MeOH adsorbed on α-cristobalite SiO2(101) with 4.9 single silanols per nm², molecular adsorbate, areal density 0.61 nm⁻² by r²SCAN+rVV10 (remark: this method missed its lab check) -> adsorption energy (negative if bound) -0.82 eV